Simulation summary

[r²SCAN+rVV10] otherwise H-covered Si(110), band of the Si-B stretch of BH2 bonded to Si (mixed with the motion of the slab's own bonds; one mode per cell) at the reacting site after the step BH3(g) → BH2* + H* (at two bonded surface atoms (bare Si and bare Si)), 1.3 nm² cell (remark: not checked against measurements; this method's intensities are noisy on Si and Ge, and weak ones by twofold or more; the product may have lower forms): out-of-plane IR intensity per cell = 1.2 km/mol